Computed values

r²SCAN+rVV10 gives a substrate-free ZrO<sub>2</sub> film 6 cation layers thick, cut parallel to the (-111) plane of the monoclinic P21/c crystal (with 2 H2O taken up on each face, doped with 1 Al for Zr and 1 interstitial H per 44 Å² cell, dopants in the middle layers) (remark: not checked against measurements) a solution energy E<sub>sol</sub> of Al from corundum and H<sub>2</sub>O, with release of monoclinic ZrO<sub>2</sub> of 1.050 eV per Al.
PBEsol on r²SCAN+rVV10 geometries predicts that a free-standing HfO<sub>2</sub> slab (parent phase: polar orthorhombic Pca21, orientation: (001), cation layers: 6) (polar axis c, 1×2 cell, 2 OH⁻ on the positive face and 2 H⁺ on the negative face, co-doped with 1 Al for Hf and 1 F for O per 52 Å² cell, dopants in the middle layers) (remark: not checked against measurements; includes a rearrangement of a face) has an incorporation energy per incorporated Al, from α-Al2O3 plus HF, with m-HfO<sub>2</sub> and H<sub>2</sub>O as by-products of -0.403 eV per Al.